DFT results

Within rev-vdW-DF2, SiF4 adsorbed on Mo(110) precovered with 14.3 Si per nm² (1.12 nm² cell) is found to have a longest F–Si bond in the adsorbed species of 1.58 Å.